Simulation summary

Task: estimate the r²SCAN on HSE06 geometries result for interstitial C next to interstitial O in 4H-SiC [P63mc] (4H polytype, charge -1, spin 1/2, about Cs symmetry, nucleus: C with 1 C at 1.41 Å, 1 O at 1.42 Å and 2 Si at 1.83 to 1.84 Å, part of the defect, 1.41 Å from the atom with the most spin) (remark: in a test radical the isotropic part was over 25% off the all-electron value).
Answer: isotropic ¹³C hyperfine coupling constant -1.21 MHz and dipolar part of the ¹³C hyperfine interaction, (A∥ − A_iso)/2 9.46 MHz